Computed values

formula & space group & theory & result \\
\hline
magnesium iridium zinc silicide MgIrZnSi & P$\bar{3}$m1, No. 164 & r²SCAN & electric field gradient V$_{zz}$ at Ir -4.83 ×10²¹ V/m²; EFG asymmetry parameter η at the Ir site 0.00; magnitude of the Ir quadrupole coupling constant 95.3 MHz; highest-frequency Ir NQR line 47.7 MHz \\
cubic Laves phase NaAu$_2$ & - & r²SCAN & electric field gradient V$_{zz}$ at Au -30.0 ×10²¹ V/m²; EFG asymmetry parameter η at the Au site 0.00; magnitude of the Au quadrupole coupling constant 397 MHz; highest-frequency Au NQR line 198 MHz \\
thallium mercury gold chloride Tl$_2$HgAuCl$_6$ & C2/m, No. 12 & r²SCAN+rVV10 & electric field gradient V$_{zz}$ at Au 9.77 ×10²¹ V/m²; EFG asymmetry parameter η at the Au site 0.08; magnitude of the Au quadrupole coupling constant 129 MHz; highest-frequency Au NQR line 64.7 MHz \\
Tl3HgSe2 & C2/m & r²SCAN+rVV10 & electric field gradient V$_{zz}$ at Hg -3.99 ×10²¹ V/m²; EFG asymmetry parameter η at the Hg site 0.56; magnitude of the Hg quadrupole coupling constant 37.3 MHz; highest-frequency Hg NQR line 19.6 MHz \\
intermetallic Mn$_3$NiPt$_4$ & I4/mmm, No. 139 & r²SCAN & electric field gradient V$_{zz}$ at Pt 8.81 ×10²¹ V/m²; EFG asymmetry parameter η at the Pt site 0.28 \\
DyPt₂Si₂ & #139 & r²SCAN & electric field gradient V$_{zz}$ at Pt -3.81 ×10²¹ V/m²; EFG asymmetry parameter η at the Pt site 0.00; electric field gradient V$_{zz}$ at Si 0.13 ×10²¹ V/m²; EFG asymmetry parameter η at the Si site 0.00 \\
barium iridium arsenide BaIrAs$_2$ & Cmcm, No. 63 & r²SCAN & electric field gradient V$_{zz}$ at Ir 6.63 ×10²¹ V/m²; EFG asymmetry parameter η at the Ir site 0.54 \\
intermetallic Ba$_6$PdAg$_2$Au & P2$_1$/c, No. 14 & r²SCAN & electric field gradient V$_{zz}$ at Au 6.95 ×10²¹ V/m²; EFG asymmetry parameter η at the Au site 0.41; magnitude of the Au quadrupole coupling constant 92.0 MHz; highest-frequency Au NQR line 47.2 MHz \\
tantalum iridium silicide TaIrSi & Pnma, No. 62 & r²SCAN & electric field gradient V$_{zz}$ at Ir -4.83 ×10²¹ V/m²; EFG asymmetry parameter η at the Ir site 0.97 \\
rubidium mercury palladium bromide Rb$_2$Hg$_2$PdBr$_8$ & C2/m, No. 12 & r²SCAN+rVV10 & electric field gradient V$_{zz}$ at Hg -46.9 ×10²¹ V/m²; EFG asymmetry parameter η at the Hg site 0.30 \\
intermetallic Ti$_2$NiPtAl$_2$ & P$\bar{6}$m2, No. 187 & r²SCAN & electric field gradient V$_{zz}$ at Pt 23.2 ×10²¹ V/m²; EFG asymmetry parameter η at the Pt site 0.01 \\
mercury neptunium chloride HgNpCl$_3$ & P$\bar{1}$, No. 2 & r²SCAN+rVV10 & electric field gradient V$_{zz}$ at Hg -5.45 ×10²¹ V/m²; EFG asymmetry parameter η at the Hg site 0.89; magnitude of the Hg quadrupole coupling constant 51.0 MHz; highest-frequency Hg NQR line 28.7 MHz \\